Compound, Case, Theory, Remark, "Core-level C 1s binding energy (from the vacuum level of the adsorbate-free surface, calibrated to one measured line) [eV]"
amorphous SiO2 with 4.1 OH per nm², "C atom (in C12H28HfO4; bonded to H, O and 2 C; C-O 1.48 Å, C-C 1.51 Å) of reacted Hf(OiPr)4 (split into C9H21HfO3 (on O) and C3H7O (on Si)), coverage 0.34 per nm²", HSE06 ΔSCF on r2SCAN+rVV10 geometries, "its lab check passed, but had no case like this; one small patch, and a learned potential made the glass; the surface is metastable, as it has a lower form; other products may be lower", 292.24
clean (001) face of HfO2 in the monoclinic phase, "C atom (in CHO2; bonded to H and 2 O) of reacted HCOOH (split into CHO2 (on Hf) and H (on O)), areal coverage of 0.95 per square nanometer", PBEsol ΔSCF on r2SCAN+rVV10 geometries, "its lab check passed, but had no case like this; the surface is metastable, as it has a lower form; other products may be lower; less sure, as electrons probably drifted into a level that the hole pulls down", 294.58